DFT results

formula  case  method  remark  result
low-density non-crystalline InGaZnO4 (mass density 5.53 g/cm³)  O atom (neighbours In at 2.16 Å (which has 6 O), Zn at 2.21 Å (5 O), In at 2.24 Å (4 O), In at 2.25 Å (6 O); 3.24 Å from the defect) at an O vacancy holding one H (charge 0; as H on metal; the missing O was bonded to 1 In, 1 Ga and 1 Zn; nearest metals Ga at 1.7 Å, Zn at 2.2 Å, In at 2.6 Å, Zn at 3.1 Å and Zn at 3.5 Å)  DFT-r2SCAN  not checked against measurements; a learned potential made the glass; this form is never the stable one in HSE06  ¹⁷O Fermi contact term -49.3 MHz; smallest-magnitude principal value of the ¹⁷O hyperfine tensor -37.5 MHz; principal value of A(¹⁷O) with the second-largest magnitude -37.7 MHz; largest-magnitude ¹⁷O A-tensor principal component -72.6 MHz
Cu(100)-supported Fe5 cluster  best structure from the search, no reaction with the substrate  RPBE  the same calculation in r2SCAN+rVV10 missed its lab check  island binding energy per atom with respect to well-separated adatoms (> 0 if bound) 0.81 eV; reaction energy for cluster(N) → cluster(N−1) + isolated adatom, all adsorbed 0.99 eV; formation energy per metal atom (reference: bulk metal) 0.97 eV; cohesive energy per atom of the adsorbed cluster, including its bonding to the surface, vs. free atoms (positive = bound) 3.30 eV; energy cost of dividing into two surface-bound clusters with 3 and 2 atoms 1.34 eV